Calculated properties

compound & space group & system & method & remark & result \\
\hline
GaN(0001) at an Cl coverage of 3/4 relative to the outermost Ga atoms & - & one impact of a neutral 25 eV Xe atom, incident along the normal, on a line that passes 1.42 Å from Cl 1.8 Å above the top and 0.16 Å from Ga 0.1 Å below the top, slab at 0 K, depths below the host's highest atom, negative above it & r²SCAN molecular dynamics & one trajectory, not a mean & depth of the projectile at t = 78.9 fs -1.73 Å; depth of the projectile at t = 87.4 fs -1.49 Å; depth of the projectile at t = 154.3 fs -1.18 Å; depth of the projectile at t = 275 fs -2.71 Å; depth of the projectile at t = 381.7 fs -4.55 Å; depth of the projectile at t = 440.6 fs -5.78 Å \\
gaseous RuF5 & - & name: ruthenium pentafluoride & G0W0@ωB97X-D3(BJ)//ωB97X-D3(BJ) & not checked against measurements & EB of occupied level 13 (numbered from the HOMO, degenerate levels grouped) 19.4 eV; EB of occupied level 14 (numbered from the HOMO, degenerate levels grouped) 36.7 eV; EB of occupied level 15 (numbered from the HOMO, degenerate levels grouped) 37.6 eV \\
a 6-layer stack of WS2 in AbA CaC AbA BcB AbA BcB stacking & - & sites lettered from the bottom, anions in capitals & r²SCAN+rVV10 & not checked against measurements & contribution of layer 6 from the bottom to the valence band maximum 5 %; E_CBM at wave vector 0.53 × ΓK w.r.t. the vacuum above the top surface -4.126 eV; layer-projected weight of the conduction band minimum (CBM) on layer 1 from the bottom 11 %; layer-projected weight of the conduction band minimum (CBM) on layer 2 from the bottom 35 %; layer-projected weight of the conduction band minimum (CBM) on layer 3 from the bottom 28 %; layer-projected weight of the conduction band minimum (CBM) on layer 4 from the bottom 14 % \\
SnO₂ bulk phase & P42/mnm & etch reaction SnO2(s) + 4 Htfac(g) → Sn(tfac)4(g) + 2 H2O(g) (tfac = trifluoroacetylacetonate) & RPBE//r²SCAN+rVV10 & only r2SCAN+rVV10 has a lab check's verdict & energy change of the overall reaction per etched atom 1.38 eV \\
Mo((CH3)3CN)2(N(CH3)2)2 adsorbed on Mo(321) precovered with 5.4 CH3 per nm² & - & 1.67 nm² cell & rev-vdW-DF2 & the layer rearranges into a higher form than its reference, and a lower one may exist; an adsorbed state may be short-lived; the search may have missed a lower arrangement of the layer & sum of net atomic Bader charges over the adsorbate -1.60 e; change in work function due to adsorption -0.49 eV; top harmonic vibrational frequency of the adsorbed species 3111 1/cm \\
indium gallium oxide (amorphous, 1 In per 5 Ga) & - & O atom (neighbours Ga at 1.90 Å (which has 4 O), Ga at 1.91 Å (4 O), In at 2.12 Å (5 O); 2.14 Å from the defect) at an O vacancy holding one H (charge +1; as H on metal; the missing O was bonded to 1 In and 2 Ga; nearest metals Ga at 1.7 Å, Ga at 1.8 Å, In at 2.6 Å, Ga at 3.3 Å and In at 3.7 Å) & r2SCAN meta-GGA & such values missed their lab check; a learned potential made the glass & ¹⁷O quadrupolar coupling constant C_Q 6.83 MHz; η (EFG) 0.28 \\
Si(100)-(2×1):F with F–Si–Si–F dimers & - & C atom (bonded to 3 H and N; C-N 1.47 Å; one of 2 alike) of intact adsorbed Zr(NMe2)4, coverage 0.85 per nm² & r²SCAN ΔSCF on r²SCAN+rVV10 geometries & not checked against measurements; at best metastable, as a reacted form is lower & ΔEB(C 1s) referenced to the mean of 8 C atoms bonded to 3 H and N in gas-phase TDMAZ 0.63 eV; initial-state part of the C 1s shift (relative to C bonded to 3 H and N in gaseous Zr(NMe2)4, a mean over 8 such atoms) 2.21 eV; final-state (screening) part of the C 1s shift relative to C bonded to 3 H and N in gaseous Zr(NMe2)4, a mean over 8 such atoms -1.58 eV \\
amorphous SiO2 with 4.1 OH per nm² & - & band of the O-H stretch of OH bonded to Hf (one mode per cell) at the reacting site after the step (O)2HfCl2* + H2O → (O)2HfCl(OH)* + HCl (earlier: HfCl4 binds at O-H and loses Cl as HCl, then the grafted group loses Cl as HCl to another O-H), 1.5 nm² cell & HSE06-D3(BJ) & not checked against measurements; one small patch, and a learned potential made the glass; the product may have lower forms & IR band intensity per simulation cell (electric field along the surface normal) 84 km/mol \\